HSE06 run on C15 TaCo2 (space group No. 227), La-on-Ta substitution, substituted fraction x = 1/8 (remark: doubtful: the run may have ended in a false, metastable or unconverged electronic or spin state) finished: substitutional energy = 0.81 eV
HSE06 run on AuIn3, film, in (100) orientation,, ~10 Å thick, outermost In replaced by Ag (remark: doubtful: the cells may differ in a second way, such as a distortion that only some of them made, so their differences needn't come from the stated change) finished: electron work function = 4.36 eV